According to rev-vdW-DF2 on r2SCAN+rVV10 geometries, the reaction Si-H + H2O → Si-OH + H2 of one molecule with one Si-H bond in hydrogenated amorphous silicon carbonitride (SiCN:H) with 21% H (modelled as Si46N32C26H28) (at one 1.49 Å bond picked for a low transition state, with the attacked Si bonded to 1 H, 1 N and 2 C, and the leaving H to 1 Si) (remark: barely checked against measurements; the glass is a bond-switching model; other bonds change too; this glass's gap and easiest reactions may be those of defects; probably about 0.2 eV too low, to judge by coupled cluster on molecules) has a transition-state energy (relative to the free gas and the empty glass) of 0.94 eV and an activation barrier (from the molecule's lowest state beside the bond) of 1.78 eV.
According to r2SCAN on HSE06 geometries, a defect pair of nitrogen substituting for oxygen and a zinc-site vacancy in wurtzite zinc oxide (charge +1, spin 1, about C1 symmetry, nucleus: Zn with 3 O at 1.92 to 1.94 Å and 1 N at 2.16 Å, 2.16 Å from the atom with the most spin) (remark: the isotropic part lacks core polarization) has an isotropic ⁶⁷Zn hyperfine coupling a of 17.7 MHz and an axial ⁶⁷Zn hyperfine coupling b (A∥ = a + 2b) of 3.32 MHz.
At the DFT (PBEsol) level, the band of the skeletal bend at N bonded to two C, Hf and Si (mixed with the skeletal bend at Si bonded to N and three Si; Hf-N stretch of N bonded to two C, Hf and Si; one mode per cell) at the reacting site after the step Hf(NEtMe)4 → Hf(NEtMe)3* + NEtMe* on p(2×2) buckled-dimer reconstruction of clean Si(100) (1.2 nm² cell) (remark: the product may have lower forms) shows a harmonic wavenumber of 478 cm-1.
At the BEEF-vdW on rescaled rev-vdW-DF2 geometries level, the (112) slab of tetragonal MoSi2 with one Sc atom substituted at the Mo site 3.1 Å below its Si-terminated surface (remark: the same calculation in rev-vdW-DF2 missed its lab check on pure metals) shows a substitution energy (Sc taken from solid Sc, Mo returned to solid Mo) of 0.72 eV and a segregation energy (from the like site 5.0 Å deep, negative if this site is favored) of -0.75 eV.
At the HSE06-D3(BJ)//r2SCAN+rVV10 level, the reaction O-H* + MoOCl4 → O-MoOCl3* + HCl at a full inhibitor layer of (dimethylamino)trimethylsilane (bound by SiMe3(NMe2) + H* → SiC3H9* + C2H7N; 2.8 per nm²), less one molecule per cell, on non-crystalline SiO2 with 4.1 surface OH groups per square nanometer (1.45 nm² cell) (remark: not checked against measurements; one patch of a glass that a learned potential made; the slab has a lower form) shows a transition-state energy (relative to the separated reactants) of 0.30 eV, an activation barrier (from the adsorbed state) of 1.05 eV, a shift of the transition-state energy by the inhibitor (inhibited less uninhibited surface, each at its best site) of 0.71 eV, a reaction energy (from the separated reactants to the adsorbed products) of -0.19 eV and a reaction energy (from the separated reactants to the separated products) of 0.07 eV.
According to PBEsol at r2SCAN's lattice, O on F's site next to interstitial H in CaF2 (space group Fm-3m) (charge 0, C3v symmetry, local vibrational mode: the 2nd highest of 2, a bend or wag of H across its bond to O, 2-fold degenerate) has a harmonic wavenumber of 761 cm-1.
At the HSE06 ΔSCF level, an N atom (bonded to 3 Ga at 1.86 to 1.88 Å; 4.0 Å from the defect's centre; 0.8 Å into the Al0.25Ga0.75N from the interface at the N face (000-1) of Al0.25Ga0.75N) at a Si dangling bond (backed by three N) (charge -1; 1.0 Å into the amorphous Si3N4 from the interface at the N face (000-1) of Al0.25Ga0.75N) in a stack of Si3N4 on the polar faces of Al0.25Ga0.75N (remark: atoms' shifts narrowly missed their lab check; one small model of the interface) shows a core-level N 1s binding-energy shift (relative to the same atom without the defect) of -0.39 eV.
At the HSE06 on r2SCAN geometries level, the P63mc phase of GaN incorporating 2.7×10²¹ O atoms per cm³ in place of 6.25% of its N atoms (periodic array of neutral dopants, at the undoped r2SCAN lattice, no spin-orbit coupling) (remark: not checked against measurements) shows a number of free electrons per dopant of 1 and a theoretical band gap of the undoped host of 3.199 eV.
At the scalar-relativistic LDA level, a two-atom system of uncharged P and Nb in free space (lowest electronic state found, relative to the separate atoms) (remark: not checked against measurements) shows an interaction energy (0.5 Å apart) of 1165.4 eV, an interaction energy (0.6 Å apart) of 659.8 eV, an interaction energy (0.7 Å apart) of 405.8 eV, an interaction energy (0.8 Å apart) of 260.5 eV, an interaction energy (0.9 Å apart) of 167.7 eV and an interaction energy (1 Å apart) of 106.7 eV.
According to r2SCAN meta-GGA, hydrogen interstitial in low-density a-InGaZnO4 with a density of 4.75 g cm⁻³ (mean over sites) (remark: a learned potential made the glass; not checked against measurements; in r2SCAN it would probably ionise first at some sites) has a lowest single-hop barrier (charge -1, H moves among the metals) of 0.69 eV.
According to LAK ΔSCF on r2SCAN geometries, an O atom (bonded to 1 Al at 1.75 Å and 2 Mo at 2.01 to 2.20 Å; 1.7 Å into the amorphous Al2O3 from the electrode's outer plane) in a stack of amorphous Al2O3 sandwiched between Mo(110) electrodes with 6.2 additional O atoms/nm² (remark: atoms' shifts narrowly missed their lab check; one small model of the interface; the stack has a lower, rebuilt form; the oxide's binding energies are probably too high) has a core-level O 1s binding energy (from the Fermi level, calibrated to one measured line) of 530.02 eV.
At the B2GP-PLYP-D3(BJ)//ωB97X-D3(BJ) level, gaseous Ru(PhEt)(cod) (name: (1,5-cyclooctadiene)(ethylbenzene)ruthenium) (remark: not checked against measurements) shows a vertical ionization energy of 6.98 eV and an adiabatic ionization energy of 6.41 eV.
At the ωB97M-V//PBE0-D3(BJ) level, the gas-phase reaction ZnMe(OMe) → Zn(OMe) + Me (remark: this method missed its lab check) shows a bond dissociation enthalpy at 298 K of 318.1 kJ/mol, a Gibbs energy of reaction at 298 K and 1 bar of 275 kJ/mol, a Gibbs energy of reaction at 500 K and 1 bar of 244 kJ/mol and a Gibbs energy of reaction at 700 K and 1 bar of 213 kJ/mol.
At the r2SCAN meta-GGA level, the N-for-O substitution in amorphous In-Zn oxide with 1 In to every 5 Zn (at an O site originally bonded to Zn at 1.96 Å, Zn at 1.99 Å, Zn at 2.01 Å, Zn at 2.09 Å) (remark: a learned potential made the glass; not checked against measurements, and a related check on crystals missed; one site in one model) shows a reaction energy of filling the O vacancy (negative if favourable) (from ½N2, charge 0 when empty and -1 when filled, Fermi level at the conduction band minimum) of 0.58 eV and a reaction energy of filling the O vacancy (negative if favourable) (from ½N2, charge +2 when empty and -1 when filled, Fermi level at the conduction band minimum) of 1.50 eV.
At the transition-state theory on r2SCAN+rVV10 level, MoCl5 adsorbed on a full inhibitor layer of 1-octanethiol (bound by OctSH → C8H17S* + ½ H2; 5.9 per nm²) on bare Mo(110) surface (1.54 nm² cell, gas at 10 Pa) (remark: not checked against measurements; the adsorbed precursor is ionized, so this holds only at about one per cell; with estimated vibrations) shows a log10 of the equilibrium fractional coverage by the intact molecule, ignoring reactions (400 °C) of -4.3.
According to r2SCAN meta-GGA, a Ga atom (bonded to 5 O; 3.78 Å from the defect) at an O vacancy holding two H (charge +2; as one H on metal and a hydroxyl; the missing O was bonded to 3 Ga; nearest metals Ga at 1.8 Å, Ga at 1.9 Å, Ga at 2.2 Å, Ga at 2.8 Å and Ga at 2.9 Å) in amorphous Ga2O3 (remark: such values missed their lab check; a learned potential made the glass) has a quadrupole coupling C_Q of ⁷¹Ga of -18.6 MHz and a field-gradient asymmetry η of 0.63.